Calculated properties

Crystal & Space group & Case & Method & Remark & Surface formation energy [J/m2] & experiment \\
\hline
β-cobalt & - & (110) surface plane, 8.6 Å thin film & WC & doubtful: it includes the strain energy of another functional's geometry & 2.9 & Co (Fm-3m): mean surface energy 2.282 J/m² (high temperature, near melting point) \\
MnP-type platinum silicide & - & (001) surface plane, 12.0 Å thin film & SevenNet-l3i5 (machine-learned potential) & - & 1.3 & - \\
orthorhombic zinc silicon nitride & Pna2$_{1}$ & (100) surface plane, 10.5 Å thin film & AM05 & doubtful: it includes the strain energy of another functional's geometry & 2.2 & - \\
Ga2AlAs3 & Imm2 & (010) surface, 18.3 Å film & DFT-PBE & - & 0.6 & - \\
Cu$_{2}$Al$_{5}$ & P$\bar{1}$ & (010) surface plane, 17.0 Å thin film & DFT (LDA) & - & 1.2 & - \\
Fe$_{3}$Al$_{2}$Si$_{3}$ & P$\bar{1}$ & (100) surface plane, 8.4 Å thin film & DFT-PBEsol & - & 2.8 & - \\
MgTa2O6 & P42/mnm & (001) surface, 13.8 Å film & DFT-PBEsol & - & 2.3 & - \\
MnAuZn$_{2}$ & P4/mmm & (110) surface plane, 5.9 Å thin film & PET-OMat-S (machine-learned potential) & - & 1.1 & - \\